{"compound": "SrCa3Hg2Sn2", "space_group": "P-4m2", "method": "PET-MAD-S 1.6 (machine-learned potential)", "formation energy per atom [eV atom⁻¹]": -0.7}
{"compound": "MgZnSnGeO₆", "space_group": "R3", "method": "MACE-MPA-0 (machine-learned potential)", "formation energy per atom [eV atom⁻¹]": -2.0}
{"compound": "Sr₂TiHfO₆", "space_group": "I4/m", "method": "RPBE", "remark": "doubtful: it includes the strain energy of another functional's geometry", "formation energy per atom [eV atom⁻¹]": -3.1}
{"compound": "Cd₂V₂O₇", "space_group": "C2/m", "method": "r2SCAN", "formation energy per atom [eV atom⁻¹]": -2.2}
{"compound": "Ba₃SrHg₂Bi₄", "space_group": "Cm", "method": "MACE-MPA-0 (machine-learned potential)", "formation energy per atom [eV atom⁻¹]": -0.7}
{"compound": "C49 TiSi2", "space_group": "Cmcm", "method": "PET-OMAD-S (machine-learned potential)", "formation energy per atom [eV atom⁻¹]": -0.7, "measured": "TiSi2 (Fddd): formation enthalpy -42.9 kcal/mol, or -0.62 eV/atom (298 K)"}
{"compound": "Pb₈SnSiGe₂", "space_group": "I4/mmm", "method": "PBE", "formation energy per atom [eV atom⁻¹]": 0.2}
{"compound": "GeBi₂Te₄", "space_group": "R3m", "system": "2D form, 1-layer-thick film", "method": "PET-OMat-S (machine-learned potential)", "remark": "doubtful: it includes the strain energy of another functional's geometry", "formation energy per atom [eV atom⁻¹]": -0.2}
{"compound": "GaAlO3", "space_group": "Cm", "method": "PBE+D3", "remark": "doubtful: it includes the strain energy of another functional's geometry", "formation energy per atom [eV atom⁻¹]": -2.5}
{"compound": "Ga₄Al₂AsN₃P₂", "space_group": "C2", "method": "PBE", "formation energy per atom [eV atom⁻¹]": -0.4}
{"compound": "VHf₂NbO₈", "space_group": "I4̄", "method": "LAK", "remark": "doubtful: it includes the strain energy of another functional's geometry", "formation energy per atom [eV atom⁻¹]": -3.4}
{"compound": "NaLiCO₃", "space_group": "C2/m", "method": "RPBE+D3", "remark": "doubtful: it includes the strain energy of another functional's geometry", "formation energy per atom [eV atom⁻¹]": -1.7}
{"compound": "Fe₂CoNiB₂", "space_group": "Cm", "method": "LDA", "remark": "doubtful: it includes the strain energy of another functional's geometry", "formation energy per atom [eV atom⁻¹]": -0.3}
{"compound": "AuCu3-type LaBi₃", "method": "PET-MAD-S 1.6 (machine-learned potential)", "formation energy per atom [eV atom⁻¹]": -0.6}
{"compound": "ScTaO₄", "space_group": "C2/c", "method": "r2SCAN", "formation energy per atom [eV atom⁻¹]": -3.4}
{"compound": "Sr₂CuO₃", "space_group": "Immm", "method": "PBE", "formation energy per atom [eV atom⁻¹]": -2.1}
{"compound": "SrMgAlTaO₆", "space_group": "F4̄3m", "method": "PBE", "formation energy per atom [eV atom⁻¹]": -2.8}
{"compound": "Co₂CrFe₃O₈", "space_group": "R3̄m", "method": "PBE", "remark": "not the ground state", "formation energy per atom [eV atom⁻¹]": -1.2}
{"compound": "AlB2-type LuB₂", "method": "MACE-MPA-0 (machine-learned potential)", "formation energy per atom [eV atom⁻¹]": -0.7}
{"compound": "ScCdSn", "space_group": "P-62m", "method": "PBEsol", "formation energy per atom [eV atom⁻¹]": -0.4}
{"compound": "Ge₄S₂SeTe", "space_group": "Pm", "method": "SevenNet-l3i5 (machine-learned potential)", "remark": "doubtful: it includes the strain energy of another functional's geometry", "formation energy per atom [eV atom⁻¹]": -0.2}
{"compound": "chalcopyrite CuInSe₂", "method": "PET-OMAD-S (machine-learned potential)", "formation energy per atom [eV atom⁻¹]": -0.4, "measured": "formation enthalpy -200 kJ/mol"}
{"compound": "GeSi3", "space_group": "P2/m", "method": "PBEsol", "formation energy per atom [eV atom⁻¹]": 0.0}
{"compound": "MgCdAl₂Ga₂O₈", "space_group": "Imm2", "method": "MACE-MPA-0+D3(BJ) (machine-learned potential)", "formation energy per atom [eV atom⁻¹]": -2.5}
{"compound": "LiCuAg₆O₄", "space_group": "I222", "method": "PBE", "formation energy per atom [eV atom⁻¹]": -0.4}
{"compound": "TiPtSi", "space_group": "Pnma", "method": "PBEsol", "formation energy per atom [eV atom⁻¹]": -1.1}
{"compound": "Mn₂AsPO₈", "space_group": "Amm2", "method": "PBE", "formation energy per atom [eV atom⁻¹]": -1.7}
{"compound": "GeSb2Se4", "space_group": "R3m", "method": "LDA", "formation energy per atom [eV atom⁻¹]": -0.2}
{"compound": "BaSrTi₂O₆", "space_group": "Amm2", "method": "rev-vdW-DF2", "remark": "doubtful: it includes the strain energy of another functional's geometry", "formation energy per atom [eV atom⁻¹]": -3.4}
{"compound": "TaSnSe₄", "space_group": "P2/m", "method": "rev-vdW-DF2", "formation energy per atom [eV atom⁻¹]": -0.5}
{"compound": "AlSc₂N₃", "space_group": "Immm", "method": "revPBE", "remark": "doubtful: it includes the strain energy of another functional's geometry", "formation energy per atom [eV atom⁻¹]": -1.6}
{"compound": "MgCd7S4Te2Se2", "space_group": "Pm", "method": "PET-MAD-S 1.6+D3(BJ) (machine-learned potential)", "formation energy per atom [eV atom⁻¹]": -0.8}